Crystal & System & Functional & Remark & Result \\
\hline
Si(100)-(2×1), with one Cl on each dimer atom & etch step (*Ge)SiCl3 + Cl(g) → *Ge• + SiCl4(g) (Cl• breaking the last Si-Ge back bond, from the Si side; once the site has reacted with 2 Cl2; Ge in place of three of the site's Si neighbours), 1.18 nm² cell & transition-state theory on HSE06-D3(BJ)//r2SCAN+rVV10 & this method missed its lab check on barriers; a lower path may exist; includes the strain of a crowded layer; semilocal DFT tends to lower or remove radicals' barriers; without the halogen atom's spin-orbit coupling & log10(rate/s⁻¹) per free site, from the gas at 1 Torr and 25 °C -1.5; log10(rate/s⁻¹) per free site, from the gas at 1 Torr and 250 °C 1.2; log10(rate/s⁻¹) per free site, from the gas at 1 Torr and 600 °C 2.7 \\
Si$_{3}$N$_{4}$ (amorphous, surface NH$_{2}$: 4.3 nm⁻², surface NH: 4.3 nm⁻²) & etch step (*N)2Si(OH)2 + H2O(g) → (*N)Si(OH)3 + *NH (H2O breaking the Si-N back bond; once the site has reacted with 1 H2O), attack on the 1.75 Å bond of the Si with pre-reaction bonds to O (1.63, 1.66 Å) and N (1.75, 1.79 Å), in a cell of 1.16 nm² & transition-state theory on r2SCAN+rVV10 & this method missed its lab check on barriers; its edge-sharing tetrahedra may be unusually reactive; one patch of a glass that a learned potential made; one site of one small amorphous model; the surface is metastable, as it has a lower form & log10(r/s⁻¹) for barrier crossing per vacant site from the gas at 1 Torr and 25 °C -18.4; log10(r/s⁻¹) for barrier crossing per vacant site from the gas at 1 Torr and 250 °C -10.0; log10(r/s⁻¹) for barrier crossing per vacant site from the gas at 1 Torr and 600 °C -5.4; log10 of the rate constant in s⁻¹ for passage from the adsorbed state through the TS at 25 °C -17.1; log10 of the rate constant in s⁻¹ for passage from the adsorbed state through the TS at 250 °C -4.7; log10 of the rate constant in s⁻¹ for passage from the adsorbed state through the TS at 600 °C 1.8 \\
α-cristobalite SiO$_{2}$(101) terminated by 4.9 non-geminal single silanol groups per nm² & reaction O-SiH3* + H2O → O-SiH2(OH)* + H2 (co-reactant's ligand exchange; following O-H* + SiH3(NiPr2) → O-SiH3* + HNiPr2; the grafted Si is bonded to one O of the surface), 1.63 nm² simulation cell & transition-state theory on RPBE//r2SCAN+rVV10 & r2SCAN+rVV10 missed its lab check on barriers & log10(rate/s⁻¹) per free site from the gas at 1 Torr, 100 °C -14.6; log10(rate/s⁻¹) per free site from the gas at 1 Torr, 200 °C -11.6; log10(rate/s⁻¹) per free site from the gas at 1 Torr, 300 °C -9.7; log10(rate/s⁻¹) per free site from the gas at 1 Torr, 400 °C -8.3; common logarithm of the rate constant in s⁻¹ for the adsorbed reactant to cross the barrier at 100 °C -7.9; common logarithm of the rate constant in s⁻¹ for the adsorbed reactant to cross the barrier at 200 °C -4.0 \\
Si(110) surface with all other surface sites capped by H & reaction SiH4(g) → SiH3* + H* (dissociative adsorption) at two bonded surface atoms (bare Ge and bare Ge), 1.25 nm² simulation cell & transition-state theory on r2SCAN+rVV10 & this method missed its lab check on barriers & log10(rate/s⁻¹) per free site from the gas at 1 Torr, 400 °C -0.3; log10(rate/s⁻¹) per free site from the gas at 1 Torr, 600 °C 0.4; log10(rate/s⁻¹) per free site from the gas at 1 Torr, 800 °C 1.0; log10(rate/s⁻¹) per free site from the gas at 1 Torr, 1000 °C 1.3; common logarithm of the rate constant in s⁻¹ for the adsorbed reactant to cross the barrier at 400 °C 6.8; common logarithm of the rate constant in s⁻¹ for the adsorbed reactant to cross the barrier at 600 °C 7.9 \\
chlorine-passivated germanium (111) surface & reaction GeH4(g) + Cl* → H* + GeH3Cl(g) (exchange with a surface group; the two bonds swap partners) at a surface Ge atom, 1.25 nm² simulation cell & transition-state theory on HSE06-D3(BJ)//r2SCAN+rVV10 with a CCSD(T) cluster correction & not checked against measurements & log10(rate/s⁻¹) per free site from the gas at 1 Torr, 300 °C -14.8; log10(rate/s⁻¹) per free site from the gas at 1 Torr, 400 °C -12.2; log10(rate/s⁻¹) per free site from the gas at 1 Torr, 500 °C -10.3; common logarithm of the rate constant in s⁻¹ for the adsorbed reactant to cross the barrier at 300 °C -7.5 \\